First-principles data

Task: estimate the r2SCAN result for HfNi2Ru4Zn (Amm2).
Answer: longest Hf–X distance (X = first-shell neighbor) 2.765 Å